Relaxed structures from a DFT study of Ni at the Σ7 (111) twist grain boundary in fcc Cu

They can include metastable forms and reference structures, such as a clean host or a free molecule. Learned potentials proposed many of the starting structures, and made any amorphous part.

A slab (Cu272Ni), relaxed in r2SCAN with the first 42 atoms held:
273
Lattice="10.0342 5.7932 0 -10.0342 5.7932 0 0 0 37.83" pbc="T T F"
Cu -1.196 1.985 16.758
Cu 1.238 2.7 16.771
Cu -3.12 3.577 16.845
Cu 3.57 3.576 16.845
Cu -7.377 4.401 16.824
Cu -0.688 4.401 16.824
Cu 6.002 4.401 16.824
Cu -5.055 5.263 16.818
Cu 1.634 5.263 16.818
Cu 8.324 5.262 16.818
Cu -9.389 6.02 16.764
Cu -2.7 6.02 16.764
Cu 3.989 6.02 16.764
Cu -6.956 6.858 16.823
Cu -0.267 6.858 16.823
Cu 6.422 6.858 16.823
Cu -4.541 7.778 16.758
Cu 2.148 7.778 16.758
Cu -2.107 8.493 16.771
Cu 4.583 8.493 16.771
Cu 0.225 9.37 16.845
Cu -6.488 5.548 18.933
Cu 0.201 5.548 18.933
Cu 6.891 5.547 18.933
Cu -1.233 1.346 19.019
Cu -3.642 2.269 18.954
Cu 3.047 2.269 18.954
Cu 0.613 3.101 19.006
Cu -1.733 3.868 18.957
Cu 4.956 3.868 18.957
Cu -4.057 4.72 18.957
Cu 2.633 4.72 18.957
Cu -8.827 6.426 19.011
Cu -2.138 6.426 19.011
Cu 4.552 6.426 19.011
Cu -4.577 7.139 19.019
Cu 2.112 7.139 19.019
Cu -0.297 8.062 18.954
Cu -2.732 8.894 19.006
Cu 3.957 8.894 19.006
Cu 1.612 9.661 18.957
Cu -0.712 10.513 18.957
Cu 0.217 1.64 6.51
Cu -4.083 2.467 6.511
Cu 2.606 2.467 6.511
Cu -1.694 3.295 6.511
Cu 4.995 3.295 6.511
Cu -5.994 4.123 6.511
Cu 0.695 4.123 6.511
Cu -3.605 4.95 6.511
Cu 3.084 4.95 6.511
Cu -7.906 5.777 6.511
Cu -1.216 5.777 6.511
Cu 5.473 5.777 6.511
Cu -5.517 6.605 6.511
Cu 1.173 6.605 6.511
Cu 7.862 6.605 6.511
Cu -3.128 7.433 6.51
Cu 3.562 7.433 6.51
Cu -0.739 8.261 6.511
Cu 1.65 9.088 6.511
Cu -2.65 9.916 6.511
Cu -0.261 10.743 6.511
Cu -0.739 0.534 8.552
Cu 1.65 1.362 8.553
Cu -2.651 2.189 8.554
Cu -0.261 3.017 8.553
Cu -4.561 3.845 8.554
Cu 2.128 3.845 8.554
Cu -2.172 4.672 8.554
Cu 4.517 4.671 8.554
Cu -6.473 5.5 8.554
Cu 0.217 5.5 8.555
Cu 6.906 5.5 8.555
Cu -4.083 6.327 8.552
Cu 2.606 6.327 8.552
Cu -1.695 7.155 8.553
Cu 4.995 7.155 8.553
Cu -5.996 7.983 8.554
Cu 0.694 7.983 8.554
Cu -3.606 8.81 8.553
Cu 3.083 8.81 8.552
Cu -1.216 9.638 8.554
Cu 1.172 10.465 8.554
Cu -1.215 1.912 10.608
Cu 1.174 2.74 10.609
Cu -3.126 3.567 10.612
Cu 3.563 3.567 10.612
Cu -7.426 4.393 10.611
Cu -0.736 4.393 10.611
Cu 5.953 4.393 10.611
Cu -5.036 5.223 10.61
Cu 1.653 5.223 10.611
Cu 8.342 5.223 10.611
Cu -9.337 6.049 10.609
Cu -2.648 6.049 10.609
Cu 4.041 6.049 10.608
Cu -6.95 6.878 10.611
Cu -0.261 6.878 10.611
Cu 6.429 6.878 10.611
Cu -4.56 7.705 10.608
Cu 2.129 7.705 10.608
Cu -2.17 8.533 10.609
Cu 4.519 8.533 10.609
Cu 0.218 9.36 10.612
Cu 0.221 1.641 12.666
Cu -4.082 2.47 12.677
Cu 2.608 2.47 12.677
Cu -1.69 3.293 12.676
Cu 4.999 3.293 12.676
Cu -5.986 4.127 12.673
Cu 0.704 4.127 12.673
Cu -3.599 4.951 12.676
Cu 3.091 4.951 12.676
Cu -7.902 5.774 12.673
Cu -1.212 5.774 12.673
Cu 5.477 5.774 12.673
Cu -5.517 6.609 12.673
Cu 1.173 6.609 12.673
Cu 7.862 6.609 12.673
Cu -3.123 7.434 12.666
Cu 3.566 7.434 12.666
Cu -0.737 8.264 12.677
Cu 1.655 9.086 12.676
Cu -2.641 9.92 12.673
Cu -0.254 10.745 12.676
Cu -0.741 0.544 14.724
Cu 1.656 1.352 14.726
Cu -2.657 2.195 14.746
Cu -0.239 3.027 14.724
Cu -4.546 3.859 14.749
Cu 2.144 3.859 14.749
Cu -2.158 4.66 14.746
Cu 4.532 4.66 14.746
Cu -6.466 5.504 14.738
Cu 0.223 5.504 14.738
Cu 6.913 5.505 14.738
Cu -4.086 6.337 14.724
Cu 2.603 6.337 14.724
Cu -1.688 7.145 14.726
Cu 5.001 7.145 14.726
Cu -6.002 7.988 14.746
Cu 0.688 7.988 14.746
Cu -3.584 8.82 14.724
Cu 3.106 8.82 14.724
Cu -1.201 9.652 14.748
Cu 1.187 10.454 14.746
Cu -3.145 3.611 21.041
Cu 3.545 3.611 21.04
Cu -5.528 4.453 21.031
Cu 1.161 4.454 21.031
Cu -7.916 5.257 21.03
Cu -1.227 5.258 21.03
Cu 5.464 5.258 21.03
Cu -6.028 6.921 21.033
Cu 0.661 6.921 21.034
Cu 7.351 6.921 21.035
Cu 0.2 9.404 21.041
Cu -2.183 10.247 21.031
Cu -0.266 0.296 21.055
Cu 1.63 1.973 21.052
Cu -0.767 2.779 21.053
Cu -3.611 6.09 21.055
Cu 3.078 6.09 21.055
Cu -1.714 7.766 21.053
Cu 4.975 7.765 21.054
Cu -4.111 8.572 21.053
Cu 2.578 8.571 21.053
Cu 0.196 1.678 23.113
Cu -2.196 2.503 23.109
Cu -4.581 3.337 23.109
Cu 2.108 3.338 23.106
Cu -6.968 4.159 23.104
Cu -0.279 4.161 23.104
Cu 6.413 4.16 23.104
Cu -2.666 4.985 23.109
Cu 4.024 4.985 23.107
Cu -5.06 5.817 23.104
Cu 1.629 5.818 23.105
Cu 8.319 5.818 23.106
Cu -7.452 6.641 23.103
Cu -0.762 6.642 23.105
Cu 5.928 6.641 23.105
Cu -3.147 7.471 23.114
Cu 3.541 7.471 23.115
Cu -5.54 8.296 23.106
Cu 1.148 8.295 23.109
Cu -1.236 9.131 23.109
Cu 0.679 10.778 23.108
Cu -1.239 1.399 25.176
Cu -3.629 2.226 25.174
Cu 3.061 2.226 25.169
Cu 0.672 3.056 25.172
Cu -1.715 3.88 25.174
Cu 4.976 3.88 25.17
Cu -4.104 4.71 25.174
Cu 2.585 4.712 25.17
Cu -6.495 5.535 25.168
Cu 0.194 5.537 25.172
Cu 6.885 5.537 25.173
Cu -8.884 6.363 25.172
Cu -2.194 6.364 25.177
Cu 4.496 6.364 25.176
Cu -4.582 7.191 25.172
Cu 2.106 7.191 25.177
Cu -0.284 8.019 25.175
Cu -2.67 8.848 25.175
Cu 4.018 8.847 25.176
Cu 1.629 9.672 25.174
Cu -0.759 10.503 25.175
Cu -0.287 0.292 27.241
Cu 1.623 1.947 27.23
Cu -0.763 2.775 27.24
Cu -3.153 3.602 27.239
Cu 3.537 3.603 27.229
Cu -5.543 4.431 27.239
Cu 1.149 4.431 27.236
Cu -7.932 5.257 27.236
Cu -1.241 5.257 27.241
Cu 5.448 5.256 27.239
Cu -3.631 6.085 27.241
Cu 3.059 6.085 27.241
Cu -6.02 6.911 27.229
Cu 0.669 6.913 27.242
Cu 7.358 6.912 27.24
Cu -1.72 7.74 27.243
Cu 4.97 7.74 27.241
Cu -4.109 8.566 27.238
Cu 2.581 8.568 27.243
Cu 0.191 9.395 27.241
Cu -2.198 10.223 27.241
Cu 0.196 1.666 29.299
Cu -2.194 2.493 29.298
Cu -4.584 3.323 29.298
Cu 2.107 3.319 29.287
Cu -0.281 4.146 29.3
Cu 6.402 4.147 29.3
Cu -6.972 4.153 29.3
Cu -2.673 4.976 29.299
Cu 4.015 4.974 29.298
Cu -5.063 5.806 29.298
Cu 1.629 5.801 29.301
Cu 8.317 5.804 29.3
Cu -7.45 6.634 29.287
Cu -0.762 6.631 29.302
Cu 5.926 6.63 29.299
Cu -3.154 7.459 29.301
Cu 3.539 7.459 29.301
Cu -5.543 8.286 29.287
Cu 1.15 8.287 29.301
Cu -1.24 9.115 29.301
Cu 0.673 10.772 29.3
Cu -1.231 1.391 31.34
Cu -3.627 2.217 31.338
Ni 3.063 2.215 31.261
Cu 0.693 3.04 31.341
Cu -1.713 3.871 31.339
Cu 4.96 3.857 31.341
Cu -4.109 4.705 31.34
Cu 2.587 4.68 31.341
Cu -6.499 5.545 31.341
Cu 0.198 5.524 31.343
Cu 6.883 5.526 31.339
Cu 4.494 6.348 31.34
Cu -8.867 6.367 31.341
Cu -2.197 6.356 31.341
Cu -4.601 7.19 31.342
Cu 2.107 7.179 31.341
Cu -0.282 8.01 31.343
Cu -2.676 8.838 31.343
Cu 4.018 8.84 31.339
Cu 1.631 9.669 31.342
Cu -0.757 10.495 31.341
